First-principles data

formula & symmetry & system & method & result \\
\hline
HfTi$_{3}$O$_{8}$ & Cmmm & +1.5% biaxial strain in the (010) plane & GFN1-xTB (tight binding) & reciprocal of the direction-averaged inverse hole effective mass 0.795 m0; strain energy E$_{s}$ 4.683 meV per atom; mean in-plane normal stress in the tension-positive convention 5.040 GPa \\
TmN & Fm-3m & +2.4% shear strain between [001] and [110] & GGA-PBE & magnetic moment per atom 1.0 μB per atom \\
HfWO$_{5}$ & Pmn2$_{1}$ & -0.5% biaxial strain in the (010) plane & GGA-PBEsol & calculated band gap 0.8 eV \\
GaSbI & P-3m1 & - & PBE+D3(BJ) & formation energy from the elements -0.1 eV per atom \\